Computed values

crystal, symmetry, case, method, average volume per atom [Å^3/atom]
cubic Mn3Ga, "Fm-3m, No. 225", pressurized to 6 GPa, SevenNet-l3i5 (machine-learned potential), 11.4
MgHg2S2Se, Cmc21, -, HSE, 26.0
Mg4PbSiO8, "P3m1, No. 156", -, GGA-PBEsol, 11.6
Fe2Pt3Ni2, "I4mm, No. 107", -, GGA-PBEsol, 12.8